## CoNiSn4 [R-3m], (11-20) surface, 6.5 Å film
PBEsol results
remark: doubtful
density of states within about 0.2 eV of the Fermi level: 0.721 states/eV per atom

## Hf$_2$ZnIn [P4/mmm]
r²SCAN results
density of states within about 0.2 eV of the Fermi level: 0.802 states/eV per atom

## YGeBi [Cmcm], (001) surface, 10.4 Å film
r2SCAN+rVV10+SOC results
density of states within about 0.2 eV of the Fermi level: 0.437 states/eV per atom

## W$_3$Si$_4$ [I4/mmm]
PBEsol results
density of states within about 0.2 eV of the Fermi level: 0.166 states/eV per atom
shear modulus (Hill average): 189.4 GPa
Young's modulus (Hill average): 452.0 GPa
elastic constant C11: 412.1 GPa
elastic constant C12: 163.8 GPa
elastic constant C13: 140.6 GPa

## ZrCo$_2$As$_2$ [P4/nmm], (100)-oriented surface, 5.9 Å film
r²SCAN results
density of states within about 0.2 eV of the Fermi level: 0.606 states/eV per atom
spin polarisation near the Fermi level: -26.76 %
largest spin moment on one atom: 1.201 μB

## Y2ScGa6 [P6/mmm], (10-10) surface, 12.7 Å film
PBEsol results
density of states within about 0.2 eV of the Fermi level: 0.528 states/eV per atom

## Pt$_2$GaSi [P2$_1$/m], (001)-oriented surface, 12.5 Å film
r²SCAN results
density of states within about 0.2 eV of the Fermi level: 0.300 states/eV per atom

## rock-salt ZrN [Fm-3m], (001)-oriented surface, 15.9 Å film
LDA results
density of states within about 0.2 eV of the Fermi level: 0.339 states/eV per atom

## MgYNiCu [F-43m], (110)-oriented surface, 4.6 Å film
LDA results
remark: doubtful: the k-mesh, or the interpolation on it, may be too coarse
density of states within about 0.2 eV of the Fermi level: 0.558 states/eV per atom

## MnFeB2 [Amm2]
LDA results
density of states within about 0.2 eV of the Fermi level: 0.554 states/eV per atom
mean Fermi velocity: 3.283 10⁵ m/s
spin polarisation near the Fermi level: -20.46 %
largest spin moment on one atom: 2.187 μB

## SrLaAu$_3$ [Cmcm], (001)-oriented surface, 6.9 Å film
HSEsol results
density of states within about 0.2 eV of the Fermi level: 0.599 states/eV per atom

## SrMg$_2$Zn$_2$ [I4/mmm], (100)-oriented surface, 11.0 Å film
r2SCAN+rVV10 results
density of states within about 0.2 eV of the Fermi level: 0.556 states/eV per atom